{"formula": "Cu", "sg": "Fm-3m", "case": "Br trapped at a vacancy, Br next to 12 Cu", "xc": "PBEsol on rescaled r2SCAN geometries", "remark": "not checked against measurements; the small cell strains the interstitial, raising its energy", "binding energy of interstitial Br to the vacancy (positive if they attract, without zero-point energy) [eV]": 4.65, "binding energy of interstitial Br to the vacancy (positive if they attract, with zero-point energy from r2SCAN) [eV]": 4.66}
{"formula": "nickel monosilicide (NiSi)", "sg": "Pnma, No. 62", "case": "bromine trapped by the nickel vacancy, Br coordinated by 5 Ni and 3 Si, one Si displaced from its lattice site onto the Ni sublattice", "xc": "RPBE on rescaled r2SCAN geometries", "remark": "not checked against measurements; the small cell strains the interstitial, raising its energy", "binding energy of interstitial Br to the vacancy (positive if they attract, without zero-point energy) [eV]": 1.76, "binding energy of interstitial Br to the vacancy (positive if they attract, with zero-point energy from r2SCAN) [eV]": 1.76}